At the GGA-PBEsol level, Cs2NaLi2Br5 in P1 (-1.5% uniaxial strain along [100]) shows a calculated band gap of 4.17 eV.
At the HSE12s level, rhombohedral Ag3AuS2 in R32 shows a calculated band gap of 2.14 eV.
According to r2SCAN+SOC, orthorhombic V3Mo13 in Amm2 has a calculated band gap of 0.00 eV.
At the evGW0@r2SCAN level, rhombohedral InGa3BP5 in R3m (biaxial ε_∥ = -1.5%, (11-20) plane) shows a calculated band gap of 0.92 eV.
At the GGA-PBEsol level, orthorhombic Tl2MgFCl3 in Immm shows a calculated band gap of 2.27 eV.
At the GW (G₀W₀@r2SCAN) level, orthorhombic Zn2CdO3 in Cmc21 shows a calculated band gap of 1.23 eV.
At the SCAN level, hexagonal KSrSiO3F in P-6m2 shows a calculated band gap of 3.39 eV.
At the B3LYP level, tetragonal RbKP6 in I422 shows a calculated band gap of 2.34 eV.
At the PBEsol+SOC level, CuMnS2 in P63/mmc (on the lattice of CuCoS2) shows a calculated band gap of 0.00 eV.
According to DFT-LDA, tetragonal RbNa2TcO4 in I-4 has a calculated band gap of 0.70 eV.
According to r2SCAN+rVV10, triclinic C9H7As3 in P-1 (at a pressure of 2 GPa) has a calculated band gap of 0.67 eV.
At the HSE06+D3(BJ) level, monoclinic C5H8NO3PS in P21/c shows a calculated band gap of 3.60 eV.
According to HSEsol, trigonal CsLiHg4Bi2 in P3m1 (in the CsNa4LiBi2 lattice) has a calculated band gap of 0.00 eV.
According to r²SCAN, tetragonal MgSnS2 in P4/nmm (in the MgSnSe2 lattice) has a calculated band gap of 1.17 eV.
According to HISS+SOC, rhombohedral TaTiCo3Cu in R3m (+1.6% [0001] uniaxial strain) has a calculated band gap of 0.00 eV.
At the GGA-PBEsol level, orthorhombic CoFe3N4 in Pmm2 shows a calculated band gap of 0.00 eV.
According to optB88-vdW, orthorhombic Ba3BiAs4 in Immm has a calculated band gap of 0.00 eV.
At the r²SCAN level, cubic CsSrH3 in Pm-3m shows a calculated band gap of 3.25 eV.
According to HSE, trigonal Ta2TiSiC4 in P3m1 (biaxial ε_∥ = +2%, (10-10) plane) has a calculated band gap of 0.00 eV.
According to HSE, orthorhombic Ti3MoCo2Si3 in Amm2 has a calculated band gap of 0.00 eV.
At the r²SCAN level, tetragonal LaIr2Ga2 in P4/nmm shows a calculated band gap of 0.00 eV.
At the rVV10 level, monoclinic NiOF3 in C2/m shows a calculated band gap of 0.00 eV.
At the HSE06+D3(BJ) level, orthorhombic C2N2O in Pbca shows a calculated band gap of 6.77 eV.
According to GW (G₀W₀@HSE06), triclinic Sc2Si4O11 in P-1 (+1.6% [100] uniaxial strain) has a calculated band gap of 7.72 eV.